Simulation summary

When Cu2CaO3 [No. 65] is calculated with HSE, the density of states within about 0.2 eV of the Fermi level is 0.236 states/eV per atom.